DFT results

crystal & case & functional & final-state length of the newly formed N–C bond [Å] \\
\hline
β-Si3N4(0001) with F and NH coverages of 6.0 and 6.0 nm⁻² & etch step (*N)SiF3 + COF2(g) → *N(COF) + SiF4(g) (COF2 breaking the last Si-N back bond; once the site has reacted with 2 HF), computational cell spanning 1.50 nm² in the surface plane & r2SCAN+rVV10 & 1.37 \\